Computed values

O-site Cl next to O-site N (ClO–NO) in monoclinic zirconium(IV) oxide (space group P2_1/c) (charge +3, spin 1/2, on the O site with 3 Zr at a mean 2.09 Å and the O site with 3 Zr at a mean 2.09 Å, about C1 symmetry, nucleus: O with 3 Zr at 2.07 to 2.14 Å, 2.7 Å from the atom with the most spin) was studied in r²SCAN on HSE06 geometries, where its ¹⁷O CQ equals -0.87 MHz and its spin density integrated over the atom's Voronoi cell equals 0.032 electrons.

Within r²SCAN on HSE06 geometries, O-site Cl next to Al-site Ga (ClO–GaAl) in alpha-aluminum(III) oxide (space group R-3c) (charge +2, spin 1/2, about C1 symmetry, nucleus: O with 3 Al at 1.86 to 2.01 Å, with the most spin) is found to have a ¹⁷O CQ of -8.28 MHz and a spin density integrated over the atom's Voronoi cell of 0.536 electrons.